Computed values

[HSE06] lead(II) oxide, neutral oxygen monovacancy (VO) in a sheet, 36-atom supercell: VBM depth below vacuum = 3.45 eV
[PBE] ordered W0.25Mo0.75S2 (Pm, No. 6), isolated sheet, 2-layer (remark: doubtful): VBM depth below vacuum = 5.22 eV
[PBE] ordered Hf0.75Zr0.25SSe (P3m1, No. 156), isolated sheet, thickness 1 layer: VBM depth below vacuum = 5.72 eV
[HSE06@PBE] InS (R3m), sheet, 1 layer: VBM depth below vacuum = 6.93 eV
[vdW-DF-cx] Mg2Be4P3N(010) slab (Cm, No. 8), film thickness 7.0 Å: VBM depth below vacuum = 4.79 eV
[r2SCAN+rVV10] Janus SnSSe, isolated sheet, 2-layer (remark: doubtful): VBM depth below vacuum = 6.70 eV
[PBEsol] Mg2ZnO3(10-10) slab (P-3m1, No. 164), film thickness 5.2 Å: VBM depth below vacuum = 5.59 eV
[PBE+D3] AlB3N4, isolated sheet: VBM depth below vacuum = 5.58 eV
[PBEsol] Hg6Si2O7, isolated sheet: VBM depth below vacuum = 5.71 eV
[PBEsol] orthorhombic sodium tetrafluoroborate(001) slab, film thickness 3.4 Å: VBM depth below vacuum = 9.04 eV
[r2SCAN+rVV10] gamma-indium monoselenide, isolated sheet, thickness 1 layer: VBM depth below vacuum = 6.31 eV
[PBE] GeSi2N4(010) slab (P21/m, No. 11), film thickness 6.0 Å: VBM depth below vacuum = 6.17 eV